DFT results

## amorphous form of InGaZnO4, O vacancy holding two H (charge +1; as H2; the missing O was bonded to 2 In and 1 Ga; nearest metals In at 2.1 Å, Ga at 2.3 Å, In at 3.0 Å, Ga at 3.7 Å and Ga at 3.8 Å)
HSE06 results
remark: not checked against measurements; a learned potential made the glass; it may ionize in a larger cell
relative energy E_rel (zero at the mean of the two neighboring charge states, positive for a never-stable form): 1.63 eV